First-principles data

PBEsol on r2SCAN geometries predicts that a single Al interstitial in densified amorphous SiO2 (cell average, taking the minimum-energy configuration from each cell) (remark: not checked against measurements; the glass is a bond-switching model) has a transition level above valence band (+3/+1) of 1.64 eV and a transition level above valence band (+1/0) of 4.10 eV. G₀W₀@r2SCAN + r2SCAN relaxation energies predicts that an interstitial aluminum atom in cubic boron arsenide [F-43m, cubic] (remark: a lower state may be missing; an unsure finite-size correction; not converged with the cell's size; not checked against measurements) has a transition level above valence band (+3/+2) of 0.57 eV.